DFT results

Zr2S3 (zirconium sulfide) (C2/m), (010) surface, 21.4 Å thick film; BEEF-vdW; N(E) within ~0.2 eV of EF: 0.396 states/eV per atom
Sn3S4Se2 (R3); DFT-LDA (remark: doubtful: it relaxed to a cell whose proportions differ from the given one's by over 8%); cell volume per atom: 23 Å3/atom
Cr6N2AsP (I-42m); r2SCAN meta-GGA (remark: doubtful); cell volume per atom: 11 Å3/atom
AlSnS2 (aluminum tin sulfide) (I4/mcm), (100) surface, 7.8 Å thick film; DFT-LDA; N(E) within ~0.2 eV of EF: 0.330 states/eV per atom